{"compound": "Rb2ScAgBr6", "space_group": "P4/mmm", "system": "P4/mmm order with 67% unlike pairs", "method": "DFT-PBEsol", "remark": "doubtful: it includes the strain energy of another functional's geometry", "energy relative to the Fm-3m order [meV/atom]": 17.66}
{"compound": "BaSrTi2O6", "space_group": "P4/mmm", "system": "P4/mmm order with 67% unlike pairs", "method": "DFT (LDA)", "remark": "doubtful: it includes the strain energy of another functional's geometry", "energy relative to the Fm-3m order [meV/atom]": -3.551}